formula, system, theory, remark, result
bare monoclinic ZrO2(-111), "Cl atom (bonded to Ti, and to Zr of the surface; one of 3 alike) of intact adsorbed TiCl4, coverage 0.75 per nm²", r²SCAN ΔSCF on r²SCAN+rVV10 geometries, "its lab check passed, but had no case like this", "E_B(Cl 2p3/2) (adsorbate-free surface E_vac = 0, calibrated to one experimental line) 204.03 eV"
bare Cu(100) surface, "Cl atom (bonded to 4 Cu of the surface) of reacted SiHCl3 (split into Cl2HSi (on Cu) and Cl (on Cu)), coverage 0.99 per nm²", r²SCAN ΔSCF on r²SCAN+rVV10 geometries, "its lab check passed, but had no case like this; other products may be lower", "Cl 2p3/2 BE (vs. E_F, one-point calibration to experiment) 198.62 eV"
bare wurtzite ZnO(10-10), "Cl atom (in BCl2; bonded to B, and to Zn of the surface) of reacted BCl3 (split into BCl2 (on O and Zn) and Cl (on Zn)), coverage 0.75 per nm²", HSE06 ΔSCF on r²SCAN+rVV10 geometries, "its lab check passed, but had no case like this; other products may be lower", "E_B(Cl 2p3/2) (adsorbate-free surface E_vac = 0, calibrated to one experimental line) 206.07 eV"
α-cristobalite SiO2(101) with 4.9 NH2 per nm², "Cl atom (in AlCl2; bonded to Al; one of 2 alike) of the adsorbed product of the step N-H* + AlCl3 → N-AlCl2* + HCl, coverage 0.61 per nm²", HSE06 ΔSCF on r²SCAN+rVV10 geometries, "its lab check passed, but had no case like this; one of several forms of this termination; the surface is metastable, as it has a lower form; the product may have lower forms", "E_B(Cl 2p3/2) (adsorbate-free surface E_vac = 0, calibrated to one experimental line) 203.35 eV"
F-terminated amorphous HfO2 (6.7 F nm⁻²), "Cl atom (bonded to Si, and to Hf of the surface) of intact adsorbed SiCl4, coverage 0.84 per nm²", HSE06 ΔSCF on r²SCAN+rVV10 geometries, "its lab check passed, but had no case like this; one small patch, and a learned potential made the glass; the surface is metastable, as it has a lower form; at best metastable, as a reacted form is lower", "E_B(Cl 2p3/2) (adsorbate-free surface E_vac = 0, calibrated to one experimental line) 206.69 eV"
"NH/TiN(111) (1 ML, bulk-continuation N sites)", "Cl atom (in AlCl2; bonded to Al; accepting an H bond from N; one of 2 alike) of the adsorbed product of the step N-H* + AlCl3 → N-AlCl2* + HCl, coverage 1.08 per nm²", r²SCAN ΔSCF on r²SCAN+rVV10 geometries, "its lab check passed, but had no case like this; an idealized termination; the product may have lower forms", "Cl 2p3/2 BE (vs. E_F, one-point calibration to experiment) 199.21 eV"